Formula; Space group; Case; Theory; Result
BiSnMn6; P-6m2; (11-20) biaxial strain, ε = -2%; PET-OMat-S (machine-learned potential); "ΔE vs. the undeformed cell 12.83 meV/atom; half-trace of the in-plane stress tensor (compression negative) -7.541 GPa"
Y2GaInN4; P-42m; (100) biaxial strain, ε = -1.5%; GGA-PBE; "unit cell dimension c 4.887 angstrom; ρ 5.467 g/cm³; average nearest-neighbour interatomic distance 2.105 angstrom; d_min(Y–first shell) 2.239 angstrom; longest Y bond length in the first coordination shell 2.240 angstrom; relative change in the (100) interplanar spacing 2.008 %"